## t-phase (P42/nmc) Hf₀.₅Zr₀.₅O₂ with Al and Gd dopants on 3.12% and 3.12% of the cation sites and compensating vacancies on 1.56% of the O sublattice, fully relaxed, single Hf₁₅Zr₁₅AlGdO₆₃ SQS
r2SCAN+rVV10 results
mean Born dynamical charge of Al: 3.18 e
mean Born dynamical charge of Hf: 5.23 e
mean Born dynamical charge of Zr: 5.35 e
mean Born dynamical charge of Gd: 4.05 e
mean Born dynamical charge of O: -2.63 e

## tetragonal P42/nmc HfO₂ with Al and W substituting 6.25% and 3.12% of the cations, respectively, fully relaxed, single Hf₂₉Al₂WO₆₄ SQS
r2SCAN+rVV10 results
remark: the tetragonal cell is distorted, and is tetragonal only on average
mean Born dynamical charge of Al: 3.22 e
mean Born dynamical charge of Hf: 5.17 e
mean Born dynamical charge of W: 6.57 e
mean Born dynamical charge of O: -2.55 e